DFT results

Task: estimate the rev-vdW-DF2 result for adsorbed (CH3)3CNH2 on Ru(0001) with preadsorbed PF3 at 2.9 per nm² (1.02 nm² cell).
Answer: minimum adsorbate–surface N–Ru distance 2.24 Å, max. C-C bond length (adsorbate) 1.54 Å and C–N bond length in the adsorbate 1.51 Å